{"compound": "a single Ir adatom on bare GaN(10-10)", "method": "r²SCAN+rVV10", "remark": "this method missed its lab check on barriers; assumes that the spin changes freely along the path", "lowest-barrier direction's hop activation energy [eV]": 0.876, "hopping diffusion barrier E_hop along the next-easiest direction after the easiest [eV]": 1.504}
{"compound": "monoclinic InGaZnO4 (indium gallium zinc oxide)", "space_group": "P2/m, monoclinic", "system": "Hf_In-Hf_In pair, row-type Ga/Zn order, net charge +2, at the In position surrounded by 6 O between 2.17 and 2.23 Å away", "method": "r²SCAN", "remark": "such values missed their lab check", "initial-state O 1s core-level shift (CLS) in binding energy vs. pristine bulk, mean over 2 atoms 1.3 Å from the defect centre [eV]": 0.53, "initial-state O 1s core-level shift (CLS) in binding energy vs. pristine bulk, mean over 2 atoms 2.6 Å from the defect centre [eV]": 0.47, "initial-state O 1s core-level shift (CLS) in binding energy vs. pristine bulk, mean over 2 atoms 2.8 Å from the defect centre [eV]": 0.47, "initial-state O 1s core-level shift (CLS) in binding energy vs. pristine bulk, mean over 2 atoms 3.1 Å from the defect centre [eV]": 0.69, "initial-state O 1s core-level shift (CLS) in binding energy vs. pristine bulk, mean over 2 atoms 3.4 Å from the defect centre [eV]": 0.46, "initial-state O 1s core-level shift (CLS) in binding energy vs. pristine bulk, mean over 2 atoms 3.6 Å from the defect centre [eV]": 0.43}
{"compound": "VBr4 → VBr3 + Br (gas phase)", "method": "ωB97M-V//ωB97X-D3(BJ)", "remark": "not checked against measurements; unsure, as CCSD(T) disagrees", "bond dissociation energy (BDE) at 0 K [eV]": 2.11}
{"compound": "pristine Ru(0001)", "system": "reaction [C6H15O3Si]* + RuCp2 → C5H5* + [C6H15O3Si]Ru(C5H5)* (RuCp2 = bis(cyclopentadienyl)ruthenium) at a full inhibitor layer of trimethoxy(propyl)silane (bound by Si(nPr)(OMe)3 → SiC6H15O3* + ½ H2; 1.9 per nm²), 1.57 nm² slab cell, gas phase at 10 Pa", "method": "transition-state theory on optB88-vdW//r²SCAN+rVV10", "remark": "not checked against measurements; a structure isn't fully relaxed; from a constrained structure, not a true saddle; the final products' energy is unknown; with estimated vibrations", "log10 of the site-normalised net rate (s⁻¹) at 150 °C, parallel reactions not considered": -43.4, "log10 of the site-normalised net rate (s⁻¹) at 250 °C, parallel reactions not considered": -35.2, "log10 of the site-normalised net rate (s⁻¹) at 350 °C, parallel reactions not considered": -29.6}
{"compound": "alpha-quartz silicon(IV) oxide", "space_group": "P3221, trigonal", "system": "O_i-O_i pair, q = 0, S = 1, approximate C1 symmetry", "method": "DD-PBE0 on HSE06 geometries", "remark": "such values missed their lab check; not corrected for spin contamination; values under 150 MHz may be the supercell's", "spin-spin contribution to the zero-field splitting D [MHz]": 61476, "absolute value of the rhombic ZFS parameter E (spin-spin part) [MHz]": 89}
{"compound": "IrO(EtCp) adsorbed on Ir(211)", "method": "rev-vdW-DF2", "adsorbate net charge from Bader charge analysis [e]": -0.34, "ΔΦ (after minus before adsorption) at one adsorbate per 1.09 nm² [eV]": -1.07, "highest adsorbate normal-mode frequency (harmonic approximation) [cm⁻¹]": 3112}
{"compound": "SiH2OCH(CH2N(CH3)2)(CH3)* → dmap* + SiH2* on Ni-terminated δ-Ni2Si(100) (b < a < c)", "system": "dmap: 1-dimethylamino-2-propoxide", "method": "rev-vdW-DF2", "remark": "this method missed its lab check; a much lower path may exist", "E_a from the adsorbed reactant [eV]": 1.12}
{"compound": "bare W(110)", "system": "surface W atom (bonded to 10 W, and to N of the adsorbate; level with the adsorbate-free surface's top heavy atom) beside reacted N2O (split into N2 (on W) and O (on W)), coverage 0.88 per nm²", "method": "r²SCAN ΔSCF on r²SCAN+rVV10 geometries", "remark": "its lab check passed, but had no case like this; other products may be lower", "W 4f7/2 BE (vs. E_F, one-point calibration to experiment) [eV]": 31.46, "E_B(W 4f7/2) − E_B(substrate W 4f7/2) [eV]": 0.06, "initial-state contribution to the W 4f7/2 core-level shift relative to the substrate peak [eV]": 0.20, "final-state contribution to the W 4f7/2 core-level shift relative to the substrate peak [eV]": -0.14}